DFT results

monoclinic ZrO2 (P21/c), Sc on Zr's site next to interstitial H, in its lowest form at each charge | HSE06 (remark: not checked against measurements) | minimum principal component of the elastic dipole tensor for q = 0 (positive = expansive) -2.8 eV | intermediate eigenvalue of the elastic dipole tensor in charge state 0 (positive for lattice expansion) -0.8 eV | highest principal component of the elastic dipole tensor, P_max (charge state 0, positive for expansion of the host) 2.7 eV
wurtzite AlN (P63mc), Mg on Al's site next to Mg on Al's site, in its lowest form at each charge | r²SCAN (remark: not checked against measurements) | minimum principal component of the elastic dipole tensor for q = 0 (positive = expansive) 5.1 eV | intermediate eigenvalue of the elastic dipole tensor in charge state 0 (positive for lattice expansion) 15.6 eV | highest principal component of the elastic dipole tensor, P_max (charge state 0, positive for expansion of the host) 18.6 eV
theta-Al₂O₃, interstitial nickel, in the most stable geometry along its diffusion pathway | HSE06 (remark: a rival form or path lies close; the supercell may bias an open shell's anisotropy; not checked against measurements) | P_min (q = +2, E_F at VBM), lowest principal value of the elastic dipole tensor P_ij (P > 0 for expansion) 1.6 eV | intermediate principal double-force moment of the defect (elastic dipole, positive = expansive), charge +2, Fermi level at the top of the valence band 15.9 eV | highest principal component of the elastic dipole tensor, P_max (charge state +2, Fermi level at the valence band maximum, positive for expansion of the host) 29.1 eV
4H-SiC, silicon vacancy neighboring antisite carbon on the silicon sublattice, ground-state structure at each charge state q | r²SCAN (remark: the spin is unsure; not checked against measurements) | minimum principal component of the elastic dipole tensor for q = 0 (positive = expansive) -14.8 eV | intermediate eigenvalue of the elastic dipole tensor in charge state 0 (positive for lattice expansion) -8.1 eV | highest principal component of the elastic dipole tensor, P_max (charge state 0, positive for expansion of the host) -5.4 eV